Computed values

Task: estimate the r2SCAN result for a F–B defect pair (F_C–B_C) in 4H-SiC (in its lowest form at each charge) (remark: not checked against measurements).
Answer: relaxation volume (charge state +2, electron reservoir at the VBM) 9.5 Å3, V_rel (q = +2, EF = CBM) 10.2 Å3, gradient of formation energy against tensile biaxial strain, (001) plane, charge +2, p-type limit (EF at VBM) -353 meV/%, lowest slope of formation energy vs. tensile strain among defect orientations, uniaxial stress along [100], charge +2, Fermi level at the valence band maximum -146 meV/% and maximum strain derivative of the defect formation energy over orientations, uniaxial tension along [100], charge state +2, Fermi level at the VBM -132 meV/%

Q: What does ωB97M-V without VV10//ωB97X-D3(BJ) give for gaseous Ru(MeCp) (name: (methylcyclopentadienyl)ruthenium)?
A: The dipole moment μ is 1.54 D.

Q: What does HSE06-D3(BJ)//r2SCAN+rVV10 give for the reaction In* + 3 F* + 2 SiH4(g) → In vacancy + InH2F(g) + 2 SiH3F(g) at a top In atom (originally bonded to 6 F) on InF3(01-12) (1.17 nm² cell) (remark: r2SCAN+rVV10 missed its lab check on which materials etch)?
A: The energy change of the overall reaction per etched atom is 3.10 eV.

Q: What does r2SCAN give for an H atom (of a hydroxyl; nearest O at 1.008 and 1.60 Å; its O has In at 2.13 Å (which has 6 O), In at 2.25 Å (6 O), In at 2.34 Å (6 O)) at interstitial H (charge +1; as a hydroxyl; nearest metals Zn at 2.2 Å, In at 2.6 Å, In at 2.7 Å, In at 2.8 Å and In at 2.9 Å) in non-crystalline In–Ga–Zn oxide with [In]:[Ga]:[Zn] = 10:1:1 (remark: such values missed their lab check, which had only other elements; a learned potential made the glass)?
A: The quadrupolar coupling C_Q(²H) is 0.172 MHz and the electric-field-gradient (EFG) asymmetry η is 0.08.

Task: estimate the PBE0-D3(BJ)//ωB97X-D3(BJ) result for the gas-phase dissociative ionization e⁻ + AlH(OMe)2 → AlH(OMe)⁺ + OCH3 + 2 e⁻ (remark: not checked against measurements).
Answer: 0 K thermochemical limit for the reaction 11.57 eV

Q: What does r2SCAN+rVV10 give for an Pd cluster (n = 6) deposited on α-cristobalite SiO₂(101) with 4.9 Q³ (single) silanols per nm² (lowest form found, unreacted with the surface) (remark: this method missed its lab check; may include a change of the surface itself)?
A: The energy per atom to break the cluster up completely into isolated adatoms on the surface is 1.04 eV, the mean adsorption energy per atom relative to free atoms (positive = exothermic) is 2.50 eV and the energy to split into supported clusters of 4 and 2 atoms is 2.28 eV.

Task: estimate the PBEsol + Boltzmann transport with a constant mean free path result for cubic ZrAs [Fm3̄m, No. 225] (r2SCAN structure) (remark: the same calculation in r2SCAN missed its lab check; the lattice has imaginary phonons at 295 K in one or more functionals).
Answer: Hall carrier density at 295 K from the absolute value of the average Hall coefficient 3.54 ×10²² cm⁻³ and ratio of Hall mobility to mean free path (in nm) at 295 K 1.70 cm²/Vs

Q: What does HSE06+rVV10 on r2SCAN+rVV10 geometries give for Au single atom + V_S(top) in free-standing 1H-WS₂ monolayer (where it lands from above, in a periodic sheet of 80 atoms)?
A: The E_HOMO − E_vac (atom side) is -4.90 eV and the LUMO energy relative to the vacuum level on the atom's side is -4.16 eV.

Q: What does HSE06 on r2SCAN geometries give for a Zn atom (neighbours O at 1.91, 1.97, 2.06, 2.10 and 2.47 Å; nearest metal Zn at 2.91 Å; 3.53 Å from the defect) at interstitial H (charge 0; as H on metal; nearest metals Zn at 1.9 Å, Zn at 1.9 Å, Zn at 2.8 Å, Ga at 2.9 Å and Ga at 3.4 Å) in non-crystalline Ga-Zn oxide of metal composition Ga:Zn = 1:2 (remark: a learned potential made the glass; the structure isn't a minimum in HSE06; the isotropic part lacks core polarization; this form is never the stable one in HSE06)?
A: The ⁶⁷Zn isotropic hf coupling is -3.0 MHz, the principal value of A(⁶⁷Zn) with the smallest magnitude is -1.9 MHz, the intermediate-magnitude ⁶⁷Zn A-tensor principal component is -3.3 MHz and the ⁶⁷Zn hyperfine principal value (largest in magnitude) is -3.7 MHz.

Task: estimate the LAK with a full core hole on r2SCAN geometries result for an O atom (neighbours Ga at 1.88 Å (which has 5 O), In at 2.15 Å (5 O), In at 2.16 Å (5 O), In at 2.33 Å (7 O)) in non-crystalline In-Ga oxide of metal composition In:Ga = 1:1 (defect-free, quenched sample 1, 1 eV broadening, energy scale calibrated to ZnO's measured peak) (remark: such values missed their lab check; a learned potential made the glass).
Answer: O K-edge XANES onset energy at σ = 0.25 Mb 532.08 eV, intensity-weighted mean energy of the O K-edge absorption (528–548 eV) 538.62 eV, E_peak (O K-edge XAS, peak 1 of 3) 534.2 eV, energy of the 2nd of 3 peaks in the O K-edge XANES 537.4 eV and O K-edge absorption peak energy (3rd of 3 peaks) 541.4 eV

Task: estimate the PBEsol result for the band of the antisymmetric deformation of CH3 bonded to N (4 modes per cell) at the reacting site after the step O-H* + SiMe2(NMe2)2 → O-SiMe2(NMe2)* + HNMe2 on hydroxylated monoclinic HfO2(-111), with 2.3 terminal OH and 2.3 bridging OH per nm² (1.3 nm² cell) (remark: not checked against measurements; the product may have lower forms; rough, from few k-points).
Answer: infrared intensity per cell, sum of the two in-plane polarizations 51 km/mol

Task: estimate the HSE06+rVV10 on r2SCAN+rVV10 geometries result for Fe adatom on freestanding h-BN (monolayer) with a four-atom pore, made by removing one N and its three neighbours, with all 6 rim atoms replaced by O (where it lands, in a periodic sheet of 68 atoms).
Answer: E_HOMO − E_vac (atom side) -3.86 eV and LUMO energy relative to the vacuum level on the atom's side -1.49 eV

Q: What does HSE06 give for a H–vacancy defect pair (Hᵢ–V_In) in bixbyite In₂O₃ [Ia3̄, No. 206] (charge -1, spin 1/2, on the In site with 6 O at a mean 2.19 Å, about C1 symmetry, nucleus: In with 6 O at 2.13 to 2.26 Å, 4.77 Å from the atom with the most spin) (remark: this charge is never the stable one; the isotropic part lacks core polarization)?
A: The principal ¹¹⁵In hyperfine coupling constant of smallest magnitude is -22.9 MHz, the principal ¹¹⁵In hyperfine coupling constant of intermediate magnitude is -27.1 MHz and the principal ¹¹⁵In hyperfine coupling constant of largest magnitude is -27.3 MHz.

Q: What does PBE0-D3(BJ) on r2SCAN+rVV10 geometries give for one H2O molecule in vitreous Ga₂O₃ (remark: not checked against measurements; a learned potential made the glass; for the intact gas, which may also react with the glass; in some cells a lower site may be missing)?
A: The solution energy E_sol at the lowest-energy site (gas-phase reference, negative = bound, median over 5 simulation cells) is -0.73 eV.

Q: What does scalar-relativistic MP2 give for an isolated pair of neutral H and Y atoms (lowest electronic state found, head-on collision, by centre-of-mass energy) (remark: not checked against measurements)?
A: The apsis of the collision at 1000 eV is 0.1792 angstrom and the apsis of the collision at 3000 eV is 0.0947 angstrom.

Q: What does ωB97M-V//ωB97X-D3(BJ) give for the gas-phase dissociation IrCp(CO)(py)⁺ → Ir(CO)(py)⁺ + Cp (py: pyridine) (remark: not checked against measurements)?
A: The dissociation energy (T = 0 K) is 4.18 eV.

Task: estimate the ωB97M-V//ωB97X-D3(BJ) result for the gas-phase dissociative ionization e⁻ + ZrCl → Zr⁺ + Cl + 2 e⁻ (remark: not checked against measurements; a ground state's spin is unsure; an atom's spin-orbit lowering may be too small).
Answer: 0 K thermochemical limit for the reaction 11.20 eV

Task: estimate the r2SCAN result for an O atom (neighbours Ga at 1.92 Å (which has 4 O), Ga at 1.98 Å (4 O), Zn at 2.06 Å (4 O), Zn at 2.09 Å (4 O); 1.46 Å from the defect) at an O vacancy (charge +2; the missing O was bonded to 1 In, 1 Ga and 2 Zn; nearest metals Zn at 1.7 Å, Zn at 2.1 Å, Ga at 2.3 Å, In at 2.7 Å and Zn at 3.1 Å) in amorphous In-Ga-Zn oxide (In:Ga:Zn = 1:1:4) (remark: such values missed their lab check; a learned potential made the glass).
Answer: ¹⁷O QCC (C_Q) 2.14 MHz and electric-field-gradient (EFG) asymmetry η 0.70

Task: estimate the r2SCAN+rVV10 result for the reaction Si-C + H2 → Si-H + H-C of one molecule with one Si-C bond in hydrogenated amorphous SiC with 42 atomic percent hydrogen (simulated as Si₄₀C₄₄H₆₀) (at one 2.1 Å bond picked for a low product, with the attacked Si bonded to 4 C, and the leaving C to 4 Si at angles of 98°, 109° and 128° to the bond, before the molecule comes) (remark: the glass is a bond-switching model).
Answer: Bader effective charge of the Si being attacked 2.52 e and leaving C Bader charge -2.63 e

Q: What does scalar-relativistic r2SCAN give for an isolated pair of neutral Sr and Te atoms (lowest electronic state found)?
A: The energy of the second-lowest electron configuration found relative to the lowest at r = 1.4 Å is 0.52 eV, the energy of the second-lowest electron configuration found relative to the lowest at r = 1.5 Å is 0.04 eV, the energy of the second-lowest electron configuration found relative to the lowest at r = 1.6 Å is 0.51 eV, the energy of the second-lowest electron configuration found relative to the lowest at r = 1.8 Å is 0.37 eV and the energy of the second-lowest electron configuration found relative to the lowest at r = 2 Å is 0.96 eV.

Q: What does RPBE//rev-vdW-DF2 give for Co(CO)3(NO) adsorbed on Si-terminated CoSi2(111) precovered with 16.1 Si per nm² (1.12 nm² cell) (remark: the same calculation in rev-vdW-DF2 missed its lab check on clean surfaces; it binds differently on the clean surface)?
A: The ΔE_ads relative to the clean surface (positive = weaker adsorption) is 0.37 eV.

Task: estimate the r2SCAN-D4/SMD//B3LYP-D4 with no outer waters result for the conversion of [MoO₂(C₂O₄)(H₂O)₂] to [MoO₂(C₂HO₄)₂(H₂O)₂] by uptake of one C₂H₂O₄ molecule in water (ligand, in any protonation state: oxalate) (remark: not checked against measurements, and ωB97M-V/SMD's mean absolute error on binding constants is 8.1 log units).
Answer: log Keq at 25 °C -4.5

Q: What does r2SCAN+rVV10 give for a MoSe₂/WSe₂/MoSe₂ trilayer with AbA CaC AbA stacking (sites lettered from the bottom, anions in capitals, strained to a common lattice) (remark: not checked against measurements)?
A: The interlayer electron transfer from layer 1 up to layer 2 is -2.61 ×10¹² cm⁻² and the interlayer electron transfer from layer 2 up to layer 3 is 2.61 ×10¹² cm⁻².

Q: What does r2SCAN give for a Ge dopant on a Hf site in monoclinic ordered Hf₀.₅Zr₀.₅O₂ [Pc, No. 7] (polar orthorhombic phase, Hf and Zr in alternate (001) planes, charge 0) (remark: such values missed their lab check, which had only other elements; the frozen core may make Hf's shifts 10 to 20% too large)?
A: The initial-state Hf 4f core-level shift ΔEB with respect to the perfect crystal for the atom at 3.5 Å from the defect centre is 0.03 eV, the initial-state Hf 4f core-level shift ΔEB with respect to the perfect crystal for the atom at 3.6 Å from the defect centre is -0.04 eV and the initial-state Hf 4f core-level shift ΔEB with respect to the perfect crystal for the atom at 3.7 Å from the defect centre is -0.30 eV.

Task: estimate the HSE06-D3(BJ)//r2SCAN+rVV10 result for the reaction GeCl2(g) → GeCl2* (addition to dangling bonds; the Ge atom bridges the two sites) at two neighbouring rebonded atoms at a step's foot (bare Si and bare Si) on stepped Si(001)-(2×1) with rebonded SB steps, H-terminated except at the reaction site (4.73 nm² cell) (remark: not checked against measurements; one of the step's bonds has already formed).
Answer: adsorption energy before reaction, E(adsorbed) − E(separated) -2.77 eV

Q: What does optB88-vdW//r2SCAN+rVV10 give for trichloro(cyclopentadienyl)hafnium adsorbed on amorphous Si3N4 with 4.3 NH2 and 4.3 NH per nm² (1.16 nm² cell) (remark: not checked against measurements; one patch of a glass that a learned potential made; the slab has a lower form)?
A: The molecular adsorption energy, E(surface + molecule) − E(surface) − E(molecule) is -1.49 eV.

Task: estimate the r2SCAN + T-matrix and Boltzmann transport result for an Er dopant on a Zn site in rhombohedral ZnInGaO₄ [R3m, No. 160] (ordered model, charge +1, no free-carrier scattering, averaged over directions) (remark: this method missed its lab check on dopants that give free carriers; the defect's scattering is probably a little low; the real, disordered material conducts heat much less well).
Answer: lattice thermal conductivity κL (300 K, 1e17 defects/cm³) 24.7 W/(m K), kL (300 K, defect conc. 1e18 cm⁻³) 24.6 W/(m K), phonon contribution to the thermal conductivity at 300 K with 1 × 10¹⁹ defects per cm³ 23.3 W/(m K), phonon thermal conductivity at 300 K and a defect density of 1 × 10²⁰ cm⁻³ 18.2 W/(m K) and 300 K lattice thermal conductivity at a defect density of 1E21 cm-3 10.1 W/(m K)

Task: estimate the optB88-vdW//rev-vdW-DF2 result for SiBrCl₂* on Si-terminated Mo₃Si(110) (remark: the same calculation in rev-vdW-DF2 missed its lab check).
Answer: formation energy with HCl(g), SiH₄(g), HBr(g) and H₂(g) as reference species -3.95 eV

Task: estimate the r2SCAN result for paolovite (Pd₂Sn) (r2SCAN structure, axes b < a < c).
Answer: Sharvin conductance per unit area through the (111) plane 0.563 ×10¹⁵ S/m²

Task: estimate the r2SCAN+rVV10 result for a P4mm PbTiO₃(001) slab between two RuO₂-terminated SrRuO₃(001) electrodes held at the same potential (21 cation planes thick, ending in PbO, cubic perovskite SrRuO3 strained to fit the film, abrupt single-domain model, planes counted from the interface that the polarization points away from) (remark: not checked against measurements).
Answer: polar cation–anion offset (out of plane, cation plane no. 7) 0.36 angstrom, polar cation–anion offset (out of plane, cation plane no. 8) 0.28 angstrom, polar cation–anion offset (out of plane, cation plane no. 9) 0.35 angstrom, polar cation–anion offset (out of plane, cation plane no. 10) 0.27 angstrom, polar cation–anion offset (out of plane, cation plane no. 11) 0.36 angstrom and polar cation–anion offset (out of plane, cation plane no. 12) 0.28 angstrom

Q: What does transition-state theory on r2SCAN+rVV10 give for the reaction [C6H17N2Si]* + Ti(NMe2)4 → NMe2* + [C6H17N2Si]Ti(NMe2)3* (Ti(NMe2)4 = tetrakis(dimethylamido)titanium) at a full inhibitor layer of bis(dimethylamino)dimethylsilane (bound by SiMe2(NMe2)2 → SiC6H17N2* + ½ H2; 1.9 per nm²) on clean Ru(0001) surface (1.57 nm² cell, gas at 10 Pa) (remark: not checked against measurements; from a constrained structure, not a true saddle; the final products' energy is unknown; with estimated vibrations)?
A: The lg(r_net / s⁻¹) per site, competing pathways excluded, T = 150 °C is -33.3, the lg(r_net / s⁻¹) per site, competing pathways excluded, T = 250 °C is -28.2 and the lg(r_net / s⁻¹) per site, competing pathways excluded, T = 350 °C is -24.8.

Q: What does HSE06 on r2SCAN geometries give for an In atom (bonded to 6 O at 2.11 to 2.40 Å) in non-crystalline In–Ga–Zn oxide with [In]:[Ga]:[Zn] = 4:1:1 (defect-free, quenched sample 3) (remark: such values missed their lab check, which had only other elements; a learned potential made the glass)?
A: The quadrupole coupling constant C_Q of ¹¹⁵In is 87 MHz.